Calculated properties

Crystal, Case, Functional, Remark, Bader charge of the reacting O atom at the transition state [e], Bader charge of the reacting Si atom at the transition state [e], Bader charge of the reacting Cl atom at the transition state [e], Bader charge of the reacting H atom at the transition state [e]
(0001)-oriented α-quartz (SiO2) with surface fluorine at an areal density of 9.7 atoms/nm², "etch step (*O)SiF3 + HCl(g) → *OH + SiClF3(g) (HCl breaking the last Si-O back bond; once the site has reacted with 1 HF), 1.44 nm² supercell", r²SCAN+rVV10, charges from the smooth valence density, -1.55, 3.25, -0.61, 0.58